Computed values

With r²SCAN, we obtain for an O atom (bonded to 1 In and 2 Ga; 3.93 Å from the defect) at interstitial H (charge +1; as a hydroxyl; nearest metals Ga at 2.5 Å, Ga at 2.5 Å, Ga at 2.7 Å, Ga at 2.8 Å and Ga at 3.1 Å) in indium gallium oxide (amorphous, 1 In per 5 Ga) (remark: such values missed their lab check; a learned potential made the glass) a nuclear quadrupole coupling constant C_Q of ¹⁷O of 5.66 MHz and an EFG tensor asymmetry of 0.20.
With PBE0-D3(BJ)/SMD//B3LYP-D4 with 12 explicit outer waters, we obtain for the aqueous-phase ligand exchange [Zn(H₂O)₆]²⁺ + CH₂N₅⁻ → [Zn(CH₂N₅)(H₂O)₅]⁺ + H₂O (ligand, in any protonation state: 5-aminotetrazolate) (remark: the same calculation in ωB97M-V/SMD missed its lab check; the method's mean absolute error on like measurements is 2.2 log units) a log stability constant (log₁₀ K) at 25 °C of 1.8.
With r2SCAN-D4//ωB97X-D3(BJ), we obtain for the dissociative (e, 2e) ionization of an isolated SnH₂(SiH₃) molecule into free SiH₃ and the loosely bound complex SnH₂⁺ (remark: not checked against measurements) a thermochemical threshold at 0 K of 9.59 eV.
With optB88-vdW//rev-vdW-DF2, we obtain for the decomposition of surface-bound CH₃CHCHCH₂ to surface-bound CH₂CHCHCH₂ and hydrogen adatom on Rh(211) (remark: not checked against measurements) a Δ_rE for separately adsorbed species of -0.29 eV.